| compound | symmetry | case | functional | remark | result |
|---|---|---|---|---|---|
| NbWPd<sub>8</sub> | P4/m | - | optB88-vdW | - | electronic density of states near the Fermi level (within about 0.2 eV) 0.712 states/eV per atom |
| Pd5AuBi4 | Immm | - | r²SCAN-L | - | electronic density of states near the Fermi level (within about 0.2 eV) 0.465 states/eV per atom |
| Al | P6/mmm | - | HSE03 | - | electronic density of states near the Fermi level (within about 0.2 eV) 0.452 states/eV per atom |
| HfN | P6<sub>3</sub>/mmc | NiAs-type starting geometry | revTPSS | - | electronic density of states near the Fermi level (within about 0.2 eV) 0.391 states/eV per atom; average band velocity magnitude at E<sub>F</sub> 4.851 10⁵ m/s; energy relative to the P63/mmc phase 354.6 meV/atom |
| B20 CrGe | P2<sub>1</sub>3 | parallel spin configuration | r2SCAN | - | electronic density of states near the Fermi level (within about 0.2 eV) 0.522 states/eV per atom; spin polarization P close to the Fermi level -37.96 %; max. atomic spin moment m<sub>s</sub> 1.964 μ_B |
| L12 TiPd<sub>3</sub> | - | (111) in-plane biaxial strain of -1.2% | LDA | doubtful: the average over energy may be far from the value at the Fermi level itself, and can even change the other way | electronic density of states near the Fermi level (within about 0.2 eV) 0.508 states/eV per atom; average band velocity magnitude at E<sub>F</sub> 2.224 10⁵ m/s |
| CaLa<sub>2</sub>Ni<sub>4</sub>Ga<sub>2</sub> | C2/m | shear strain of +2.25% between the [001] and [010] directions | r2SCAN | - | electronic density of states near the Fermi level (within about 0.2 eV) 0.596 states/eV per atom; strain energy per atom 1.213 meV/atom; shear component of the stress tensor 0.886 GPa |
| Ti<sub>3</sub>Sn | Pmmn | +2% strain along [001], no Poisson relaxation | r2SCAN | - | electronic density of states near the Fermi level (within about 0.2 eV) 1.069 states/eV per atom; strain energy per atom 4.126 meV/atom; longitudinal stress in uniaxial tension (+) or compression (−) 4.092 GPa |